Computed values

Calculations on BaBiSbSe2 (P3m1) with r2SCAN meta-GGA yield a calculated band gap of 0.00 eV.

With r2SCAN meta-GGA, we obtain for ScPdB (Cmmm, no. 65) a calculated band gap of 0.00 eV.

Calculations on NbGa₃B₂ (P-1, no. 2) with r2SCAN meta-GGA yield a calculated band gap of 0.00 eV.

Calculations on Ni₅N (I4/m, no. 87) with r2SCAN meta-GGA yield a calculated band gap of 0.00 eV.

Calculations on Hg₂PoS (R3m, no. 160) with r2SCAN+rVV10 (remark: without spin-orbit coupling) yield a calculated band gap of 0.00 eV.

Calculations on PtWO₄ (Cmcm, no. 63) (without spin polarization) with HSE06 hybrid DFT yield a calculated band gap of 1.46 eV.

Calculations on NiPd7 (Fm-3m) with r2SCAN meta-GGA yield a calculated band gap of 0.00 eV.

With DFT (PBEsol), we obtain for Ta₂NbNiP₂S₂ (R3m, no. 160) a calculated band gap of 0.00 eV.

Calculations on Cu₃ZrO₄ (P1, no. 1) with r2SCAN meta-GGA yield a calculated band gap of 0.00 eV.

Calculations on Sc₂Au₄ZnAl (Pmma, no. 51) with r2SCAN meta-GGA yield a calculated band gap of 0.00 eV.

Calculations on Bi₂Se₃ (Fd-3m, no. 227) with HSE06 hybrid DFT yield a calculated band gap of 1.15 eV. In the lab, Bi2Se3 (R-3m) shows a band gap of 0.3 eV (298 K).

With HSE06 hybrid DFT, we obtain for TlSr4Hf12TaO32 (P-1) a calculated band gap of 5.22 eV.

With HSE06 hybrid DFT, we obtain for Na₅SiP₃ (P2₁/c, no. 14) a calculated band gap of 2.04 eV.

Calculations on CuFeIn2O5 (P-6m2) with r2SCAN+U+rVV10 yield a calculated band gap of 1.21 eV.

Calculations on CuInAsO5 (P4/nmm) with r2SCAN+rVV10 yield a calculated band gap of 0.00 eV.

Calculations on Ca₅P₃ (Pnma, no. 62) with HSE06 hybrid DFT yield a calculated band gap of 0.35 eV.